* 4H-silicon carbide, S_C-V_Si, 4H polytype, charge -2, on the Si site with 4 C at 1.88 to 1.89 Å and the C site with 4 Si at 1.88 to 1.90 Å, atom: Si with 3 C at 1.84 to 1.87 Å and 1 S at 2.19 Å, 2.2 Å from the defect: r²SCAN Bader charge of Si (ground state) 2.67 e, change in the Bader charge of Si (from the perfect crystal) -0.06 e
* β-Si3N4 (0001) surface without adsorbates, surface Si atom (bonded to 3 N, and to Cl of the adsorbate; 0.2 Å below the adsorbate-free surface's top heavy atom; one of 2 alike) beside reacted Si2Cl6 (split into Cl4Si2 (on N and Si) and 2 × Cl (on Si)), adsorbate coverage of 0.67 per nm²: r2SCAN on r2SCAN+rVV10 geometries (remark: the surface is metastable, as it has a lower form; other products may be lower) Bader charge of Si (ground state) 3.04 e, Bader charge of Si (with the core hole, counting its charge) 2.85 e